First-principles data

MS-PBEl predicts that a neutral Cu vacancy in ScTiCu4Al2 (space group Fddd) (32-atom cell) has a density of states within about 0.4 eV of the Fermi level of 0.334 states/eV per atom.

LAK gives neutral Pt on the Si site (Pt_Si) (8-fold site) in AlMg2Pt4Si3 (space group #115) (40-atom host supercell) a density of states within about 0.4 eV of the Fermi level of 0.321 states/eV per atom.

DFT-PBEsol predicts that Sn substituting for Bi in BaPd4Bi2 (space group P42/mnm) (1 in 8) has a density of states within about 0.4 eV of the Fermi level of 0.560 states/eV per atom.

rMS-RPBEl gives PdPtSi2 (space group #31) a density of states within about 0.4 eV of the Fermi level of 0.254 states/eV per atom and an energy of mixing from PtSi and PdSi in the Pnma structure of -11.44 meV/atom.

DFT-HSE06 predicts that a neutral Zr-site vacancy (V_Zr) (14-fold site) in AgIn3Zr5 (space group #193) (36-atom host supercell) has a density of states within about 0.4 eV of the Fermi level of 0.620 states/eV per atom.

DFT-HSE06 gives bismuth on the aluminum site (site 3 of 3) in WAl5 (space group P6_322) (1 in 30) a density of states within about 0.4 eV of the Fermi level of 0.189 states/eV per atom.

DFT-HSE06 predicts that Ni2Pd2PtZr (space group #44) has a density of states within about 0.4 eV of the Fermi level of 0.524 states/eV per atom, a shear modulus (Hill average) of 80.56 GPa, a Young's modulus (Hill average) of 213.4 GPa, a highest zone-centre vibration of the computed cell of 358.8 cm⁻¹, a Poisson's ratio (Hill average) of 0.325 and a longitudinal speed of sound in a polycrystal of 5.110 km/s.

DFT-r2SCAN gives Hg substituting for Au in Zr2PdAu (space group P4/mmm) (1 in 8) a density of states within about 0.4 eV of the Fermi level of 0.961 states/eV per atom.

DFT-r2SCAN predicts that a Pd-on-Cu substitution (Pd_Cu) (site 1 of 3) in Co6Cu3Ni (space group #156) (x_Pd = 11.1%) has a density of states within about 0.4 eV of the Fermi level of 0.722 states/eV per atom, a spin polarisation near the Fermi level of -62.08 %, a net spin moment of the cell of 35.01 μB and a largest spin moment on one atom of 1.960 μB.

DFT-r2SCAN predicts that LaRh2NiB (space group P2/m) has a density of states within about 0.4 eV of the Fermi level of 0.220 states/eV per atom.

SG4 gives a Cs-on-Ba substitution (Cs_Ba) (site 2 of 3) in Ba5La3S8 (space group #166) (1 of 10 replaced) a density of states within about 0.4 eV of the Fermi level of 0.320 states/eV per atom.

HSE03 gives a W-on-Sn substitution (W_Sn) in IrSn2 (space group #225) (1 of 16 replaced) a density of states within about 0.4 eV of the Fermi level of 0.305 states/eV per atom.

r²SCAN+SOC gives Tl substituting for In (site 1 of 2) in Mg12AuIn3 (space group P4/mmm) (1 in 6) a density of states within about 0.4 eV of the Fermi level of 0.399 states/eV per atom.

DFT-r2SCAN predicts that neutral La on the Tl site (La_Tl) (next to 8 La and 2 Tl) in La5Tl3 (space group #15) (32-atom host supercell) has a density of states within about 0.4 eV of the Fermi level of 1.010 states/eV per atom.

DFT (LDA) predicts that MnNi3Te4 (space group P-43m) (remark: not the ground state) has a density of states within about 0.4 eV of the Fermi level of 0.843 states/eV per atom, a spin polarisation near the Fermi level of 7.42 % and a largest spin moment on one atom of 3.202 μB.

DFT-PBEsol predicts that CaPtGe (space group P213) has a density of states within about 0.4 eV of the Fermi level of 0.319 states/eV per atom.

DFT-PBEsol predicts that a Ni-on-Cu substitution (Ni_Cu) in AgCo2Cu (space group #139) (1 of 9 replaced) has a density of states within about 0.4 eV of the Fermi level of 1.148 states/eV per atom, a spin polarisation near the Fermi level of -73.13 %, a net spin moment of the cell of 31.19 μB and a largest spin moment on one atom of 1.742 μB.

r²SCAN+SOC gives a P-on-Sb substitution (P_Sb) in Sb2TaZr5 (space group #15) (1 of 8 replaced) a density of states within about 0.4 eV of the Fermi level of 0.764 states/eV per atom.

rev-vdW-DF2 predicts that a Sn-on-Se substitution (Sn_Se) in 1T-titanium diselenide (space group #164) (1 of 18 replaced) has a density of states within about 0.4 eV of the Fermi level of 0.528 states/eV per atom.

DFT-PBEsol gives Au8CuTi (space group #12) a density of states within about 0.4 eV of the Fermi level of 0.442 states/eV per atom and an energy of mixing from TiAu9 and TiCu9 in the C2/m structure of -24.86 meV/atom.

DFT-HSE06 gives Al3HfIr4 (space group #123) a density of states within about 0.4 eV of the Fermi level of 0.231 states/eV per atom.

HSE12s predicts that In substituting for Ta (12-fold site) in Ta3B2 (space group P4/mbm) (1 in 18) has a density of states within about 0.4 eV of the Fermi level of 0.237 states/eV per atom.

DFT-HSE06 predicts that AlIrLa (space group #62) has a density of states within about 0.4 eV of the Fermi level of 0.481 states/eV per atom.

LAK predicts that a Cd-on-Ag substitution (Cd_Ag) (site 2 of 4) in Ag9Ga2Sn (space group #123) (1 of 18 replaced) (remark: doubtful) has a density of states within about 0.4 eV of the Fermi level of 0.287 states/eV per atom.